- cubic VMo$_{2}$Mn [F$\bar{4}$3m]: vdW-DF3-opt2 aggregate compressional wave velocity V$_{P}$ 6.734 km/s, v$_{t}$ (polycrystal) 3.594 km/s, elastic Debye temperature θ$_{D}$ 500.4 K
- tetragonal MgAl$_{2}$Se$_{4}$ [I$\bar{4}$2m], +3% biaxial strain parallel to (001): DFT (LDA) volume 24.6 Å3/atom
- tetragonal Ca$_{2}$PtSe [P4/mmm]: PBEsol on HSE06 bands + SOC one-third of the trace of the electron mobility tensor at room temperature 271.5 cm2/V·s, basal-plane electron mobility at room temperature 327.4 cm2/V·s, electron mobility μ$_{e}$ in the c direction at room temperature 159.7 cm2/V·s
- cubic BaCoIn$_{3}$ [Pm$\bar{3}$m]: DFT-HSE06 heat of formation -0.16 eV per atom
- Ruddlesden-Popper Ba$_{2}$ZrO$_{4}$ [I4/mmm], -1.5% biaxial strain parallel to (001): DFT-r2SCAN (remark: without LO-TO splitting) highest phonon wavenumber at q = 0 (without LO–TO splitting) 560 1/cm
- ZnHg3W2O8 [P1]: DFT-r2SCAN m$_{h}$* (harmonic average over directions) 0.740 m_e, largest normal-mode wavenumber at the simulation cell's Brillouin-zone center 927.1 1/cm, energy of mixing ΔE$_{mix}$ (reference states: Zn$_{2}$WO$_{4}$ and Hg$_{2}$WO$_{4}$, both in space group C2/c) -48.05 meV atom⁻¹
- Rh2O3(II)-type Ga$_{2}$O$_{3}$, +1% (010) biaxial strain, out-of-plane dimension fixed: DFT-PBEsol elastic strain energy 2.909 meV atom⁻¹, average in-plane normal stress (+ tensile, − compressive) 4.808 GPa
- NaBiHf2O6 [R3]: WC (remark: doubtful: it includes the strain energy of another functional's geometry) heat of formation -2.79 eV per atom
- triclinic Sc$_{3}$CuO$_{6}$ [P$\bar{1}$], -1.5% biaxial strain parallel to (010): DFT-r2SCAN (remark: without LO-TO splitting) highest phonon wavenumber at q = 0 (without LO–TO splitting) 692 1/cm
- BeCdSi2P4 [I-4]: DFT-r2SCAN (remark: without LO-TO splitting) highest phonon wavenumber at q = 0 (without LO–TO splitting) 519 1/cm
- monoclinic Al$_{4}$SiO$_{8}$ [C2/m]: r²SCAN+D3(BJ)-ATM m$_{h}$* (harmonic average over directions) 5.904 m_e
- monoclinic Ba$_{3}$In$_{2}$As$_{3}$P [C2]: DFT (LDA) (remark: doubtful: it includes the strain energy of another functional's geometry) heat of formation -0.85 eV per atom
- Pb4Cd2S3Se3 [C2/m]: GLLB-SC computed lowest direct bandgap 1.180 eV
- Sc2Ga3N5 [Imm2]: DFT-r2SCAN lowest zone-center optical phonon frequency (negative if imaginary) 119.2 1/cm
- rhombohedral Na$_{2}$YAgI$_{6}$ [R3]: DFT-HSE06 (remark: doubtful) m$_{h}$* (harmonic average over directions) 0.851 m_e
- trigonal La$_{2}$YO$_{3}$ [P$\bar{3}$m1], -1.2% biaxial strain parallel to (0001): DFT-r2SCAN perpendicular strain ε$_{⊥}$ along the (0001) normal 1.539 %